## rhombohedral germanium telluride, Nb replacing Ge, in the growth that favours it most, with chemical potentials relative to the elements of -1.75 eV for Nb and 0 eV for Ge
r2SCAN+rVV10 with HSE06 band edges results
remark: the defect may not keep this charge in a larger cell; not checked against measurements
formation energy at the VBM for charge state +3: 1.80 eV
formation energy at the VBM for charge state -1: 3.04 eV

## c-boron phosphide, Si replacing B, in the growth that favours it most, with chemical potentials relative to the elements of -0.25 eV for Si and -0.85 eV for B
r2SCAN with HSE06 band edges + a hydrogenic model with r2SCAN's band mass results
remark: not checked against measurements
formation energy at the VBM for charge state 0: 2.34 eV

## zinc-blende gallium phosphide, Hf replacing Ga, in the growth that favours it most, with chemical potentials relative to the elements of -1.82 eV for Hf and 0 eV for Ga
r2SCAN with HSE06 band edges results
remark: the defect may not keep this charge in a larger cell; not checked against measurements
formation energy at the VBM for charge state -2: 7.77 eV

## baddeleyite-type hafnia, Cd replacing Hf, in the growth that favours it most, with chemical potentials relative to the elements of -1.42 eV for Cd and -9.21 eV for Hf
r2SCAN with HSE06 band edges + a polaron self-interaction correction results
remark: not checked against measurements
formation energy at the VBM for charge state -1: 4.61 eV

## anatase (titanium dioxide), Fe replacing Ti, in the growth that favours it most, with chemical potentials relative to the elements of -2.59 eV for Fe and -7.8 eV for Ti
r2SCAN with HSE06 band edges results
remark: not checked against measurements
formation energy at the VBM for charge state +1: -0.15 eV
formation energy at the VBM for charge state 0: 1.33 eV
formation energy at the VBM for charge state -1: 2.88 eV
formation energy (E_F = E_g/2): 1.06 eV

## tetragonal zirconium silicate (ZrSiO4) (#141), Zn replacing Zr, in the growth that favours it most, with chemical potentials relative to the elements of -2.3 eV for Zn and -9.29 eV for Zr
r2SCAN with HSE06 band edges + a polaron self-interaction correction results
remark: not checked against measurements
formation energy at the VBM for charge state -1: 6.11 eV

## corundum (aluminum oxide), Mo at an interstitial site, in the growth that favours it most, with chemical potentials relative to the elements of 0 eV for Mo
r2SCAN with HSE06 band edges results
remark: a lower state may be missing; not checked against measurements
formation energy at the VBM for charge state +1: 5.85 eV
formation energy at the VBM for charge state 0: 11.93 eV
formation energy at the VBM for charge state -1: 20.10 eV
formation energy at the VBM for charge state -2: 28.38 eV
formation energy at the VBM for charge state -3: 35.60 eV
formation energy at the VBM for charge state -4: 43.45 eV

## 2H-WS2 (P63/mmc), Ca on W's site, in the growth that favours it most, with chemical potentials relative to the elements of -4.95 eV for Ca and -2.74 eV for W
r2SCAN+rVV10 with HSE06 band edges results
remark: an unsure finite-size correction; not checked against measurements
formation energy at the VBM for charge state -3: 7.61 eV

## cubic indium phosphide (#216), B at an interstitial site, in the growth that favours it most, with chemical potentials relative to the elements of -0.28 eV for B
r2SCAN+rVV10 with HSE06 band edges results
remark: a lower state may be missing; not checked against measurements
formation energy at the VBM for charge state +3: 2.25 eV
formation energy at the VBM for charge state +2: 2.79 eV
formation energy at the VBM for charge state +1: 2.93 eV
formation energy at the VBM for charge state 0: 4.23 eV
formation energy at the VBM for charge state -1: 5.71 eV
formation energy at the VBM for charge state -2: 7.58 eV

## cubic carbon (C) (#227), F at an interstitial site, in the growth that favours it most, with chemical potentials relative to the elements of -2.54 eV for F
r2SCAN with HSE06 band edges results
remark: a lower state may be missing; not converged with the cell's size; not checked against measurements
formation energy at the VBM for charge state -1: 18.99 eV

## monoclinic Al7GaN8 (#8), Ni at an interstitial site, an ordered alloy, in the growth that favours it most, with chemical potentials relative to the elements of -0.66 eV for Ni
r2SCAN with HSE06 band edges results
remark: a lower state may be missing; not checked against measurements
formation energy at the VBM for charge state +2: 1.36 eV
formation energy at the VBM for charge state +1: 3.22 eV
formation energy at the VBM for charge state 0: 5.78 eV
formation energy at the VBM for charge state -1: 10.85 eV
formation energy at the VBM for charge state -2: 15.96 eV
formation energy (E_F = E_g/2): 5.78 eV

## anosovite-type tantalum(V) nitride, Nb replacing Ta, on the 8f site with 6 N neighbours at a mean 2.09 Å, with chemical potentials relative to the elements of -1.68 eV for Nb and -1.68 eV for Ta
r2SCAN with HSE06 band edges results
remark: the defect may not keep this charge in a larger cell; not checked against measurements
formation energy at the VBM for charge state -1: 3.21 eV
formation energy at the VBM for charge state -2: 5.97 eV

## C-type yttria, Al at an interstitial site, in the growth that favours it most, with chemical potentials relative to the elements of -0.19 eV for Al
r2SCAN with HSE06 band edges results
remark: a lower state may be missing; an unsure finite-size correction; not checked against measurements
formation energy at the VBM for charge state +3: -8.92 eV
formation energy (E_F = E_g/2): -0.44 eV

## tetragonal PTO, Sb replacing Pb, in the growth that favours it most, with chemical potentials relative to the elements of 0 eV for Sb and -0.34 eV for Pb
r2SCAN with HSE06 band edges results
remark: not checked against measurements
formation energy at the VBM for charge state +3: -1.78 eV
formation energy at the VBM for charge state +1: -1.57 eV
formation energy at the VBM for charge state 0: 1.31 eV
formation energy (E_F = E_g/2): -0.05 eV

## zinc-blende indium arsenide, Pt at an interstitial site, in the growth that favours it most, with chemical potentials relative to the elements of -1.06 eV for Pt
r2SCAN+rVV10 with HSE06 band edges results
remark: a lower state may be missing; not checked against measurements
formation energy at the VBM for charge state +1: 2.23 eV
formation energy at the VBM for charge state 0: 2.54 eV
formation energy (E_F = E_g/2): 2.45 eV

## monoclinic tungsten(VI) oxide (WO3) (#14), Na at an interstitial site, in the growth that favours it most, with chemical potentials relative to the elements of -2.71 eV for Na
r2SCAN with HSE06 band edges + a hydrogenic model with r2SCAN's band mass results
remark: a lower state may be missing; not checked against measurements
formation energy at the VBM for charge state 0: 0.47 eV

## ZnInGaO4 (R3m), Sc on Ga's site, in the growth that favours it most, with chemical potentials relative to the elements of -8.01 eV for Sc and -3.76 eV for Ga
r2SCAN with HSE06 band edges results
remark: not checked against measurements
formation energy at the VBM for charge state 0: 0.37 eV
formation energy (E_F = E_g/2): 0.37 eV

## corundum-type gallium(III) oxide, Si replacing O, in the growth that favours it most, with chemical potentials relative to the elements of -2.39 eV for Si and -3.34 eV for O
r2SCAN with HSE06 band edges results
remark: not checked against measurements
formation energy at the VBM for charge state +2: -0.07 eV
formation energy at the VBM for charge state 0: 7.98 eV
formation energy at the VBM for charge state -1: 12.77 eV
formation energy at the VBM for charge state -2: 17.25 eV

## rhombohedral Sb2Te3 (R-3m), interstitial P, in the growth that favours it most, with chemical potentials relative to the elements of 0 eV for P
r2SCAN+rVV10 with HSE06 band edges results
remark: an unsure finite-size correction; a lower state may be missing; not checked against measurements
formation energy at the VBM for charge state +1: 1.99 eV
formation energy at the VBM for charge state -1: 1.96 eV
formation energy at the VBM for charge state -3: 3.22 eV
formation energy (E_F = E_g/2): 1.75 eV

## 3C-silicon carbide, Rh replacing C, in the growth that favours it most, with chemical potentials relative to the elements of -1.1 eV for Rh and 0 eV for C
r2SCAN with HSE06 band edges + a hydrogenic model with r2SCAN's band mass results
remark: not converged with the cell's size; not checked against measurements
formation energy at the VBM for charge state 0: 5.19 eV

## orthorhombic silicon carbodiimide nitride (Si2CN4) (#41), B replacing Si, with chemical potentials relative to the elements of -2.75 eV for B and -2.98 eV for Si
r2SCAN with HSE06 band edges + a polaron self-interaction correction results
remark: the host itself is unstable; the chemical potentials are unsure; not checked against measurements
formation energy at the VBM for charge state 0: 2.35 eV

## As2Se3 (C2/m), Zr on As's site, on the 4i site with 6 Se neighbours at a mean 2.68 Å, in the growth that favours it most, with chemical potentials relative to the elements of -4.37 eV for Zr and 0 eV for As
r2SCAN+rVV10 with HSE06 band edges results
remark: not checked against measurements
formation energy at the VBM for charge state +1: -0.10 eV
formation energy at the VBM for charge state -1: 1.50 eV
formation energy (E_F = E_g/2): 0.44 eV

## zinc-blende ZnSe, Sn replacing Se, with the pure elements as reservoirs
HSE results
remark: not checked against measurements
formation energy at the VBM for charge state -1: 6.13 eV
formation energy at the VBM for charge state -2: 8.44 eV

## cubic boron arsenide (#216), Mg replacing B, in the growth that favours it most, with chemical potentials relative to the elements of -1.51 eV for Mg and -0.24 eV for B
r2SCAN with HSE06 band edges results
remark: not checked against measurements
formation energy at the VBM for charge state -1: 4.65 eV
formation energy (E_F = E_g/2): 3.73 eV

## ceria (cerium dioxide) (#225), Na replacing Ce, in the growth that favours it most, with chemical potentials relative to the elements of -1.89 eV for Na and -8.97 eV for Ce
r2SCAN with HSE06 band edges results
remark: not checked against measurements
formation energy at the VBM for charge state +1: 3.30 eV
formation energy at the VBM for charge state 0: 4.04 eV
formation energy at the VBM for charge state -1: 5.48 eV
formation energy at the VBM for charge state -2: 7.17 eV
formation energy at the VBM for charge state -3: 8.12 eV
formation energy (E_F = E_g/2): 2.68 eV

## alpha-silicon nitride, C at an interstitial site, in the growth that favours it most, with chemical potentials relative to the elements of 0 eV for C
r2SCAN with HSE06 band edges results
remark: a lower state may be missing; an unsure finite-size correction; not checked against measurements
formation energy at the VBM for charge state +4: 2.64 eV
formation energy at the VBM for charge state +3: 2.85 eV

## alpha-quartz germania, B at an interstitial site, in the growth that favours it most, with chemical potentials relative to the elements of -2.39 eV for B
r2SCAN with HSE06 band edges results
remark: a lower state may be missing; not converged with the cell's size; the guest may have taken a host atom's site; not checked against measurements
formation energy at the VBM for charge state +1: -1.56 eV
formation energy (E_F = E_g/2): 1.18 eV

## tetragonal GeSi3 (#115), Ga replacing Ge, an ordered alloy, in the growth that favours it most, with chemical potentials relative to the elements of 0 eV for Ga and 0 eV for Ge
r2SCAN with HSE06 band edges results
remark: not checked against measurements
formation energy at the VBM for charge state -1: 0.90 eV
formation energy (E_F = E_g/2): 0.44 eV

## Al7BN8 (Cm), interstitial Mg, an ordered alloy, in the growth that favours it most, with chemical potentials relative to the elements of 0 eV for Mg
r2SCAN with HSE06 band edges results
remark: a lower state may be missing; the guest may have taken a host atom's site; not checked against measurements
formation energy at the VBM for charge state +1: -0.40 eV
formation energy at the VBM for charge state 0: 2.78 eV

## zinc-blende GeSi, Na replacing Si, in the growth that favours it most, with chemical potentials relative to the elements of -0.42 eV for Na and 0 eV for Si
r2SCAN with HSE06 band edges results
remark: not converged with the cell's size; not checked against measurements
formation energy at the VBM for charge state -1: 4.39 eV

## 2H-MoS2 (P63/mmc), P on S's site, in the growth that favours it most, with chemical potentials relative to the elements of -0.28 eV for P and -0.91 eV for S
r2SCAN+rVV10 with HSE06 band edges results
remark: not checked against measurements
formation energy at the VBM for charge state -1: 1.39 eV
formation energy (E_F = E_g/2): 0.65 eV

## orthorhombic zirconium dioxide (ZrO2) (#29), Pt at an interstitial site, in the growth that favours it most, with chemical potentials relative to the elements of 0 eV for Pt
r2SCAN with HSE06 band edges results
remark: a lower state may be missing; the guest may have taken a host atom's site; not checked against measurements
formation energy at the VBM for charge state -2: 13.43 eV